{"formula": "K2CaHfSe4", "sg": "P2/m, #10", "xc": "r²SCAN+rVV10", "total magnetic moment per atom [Bohr magnetons per atom]": 0.00}
{"formula": "Na2NiFeO4", "sg": "P2/m, #10", "xc": "r²SCAN+U", "remark": "the magnetic order is undecided", "largest local moment [μ_B]": 3.93, "magnetic polarization J [T]": 0.85, "modulus of the electron spin polarization P(E_F) [%]": 100, "E(lowest non-FM order) − E(FM) [meV per magnetic atom]": 1}